compound, symmetry, method, energy of mixing from Hg2SeTe and Hg2STe in the I-42d structure [meV/atom]
Hg4SeSTe2, "C2, No. 5", r2SCAN meta-GGA, 0.716